{"formula": "Si_2Ge≡Ge• dangling bond with added F, near the SiO2/relaxed Si0.75Ge0.25(001) interface", "case": "Si0.75Ge0.25 side of interface 1, d = 0.9 Å", "xc": "HISS", "remark": "one site in one model; the site was built around H, so may be tight; a lower structure may be missing; the passivant doesn't stay bonded at the defect; the defect moves or rebonds away from this site; not checked against measurements", "binding energy (positive if bound) relative to a free F atom (charge -1 before and after) [eV]": 3.68}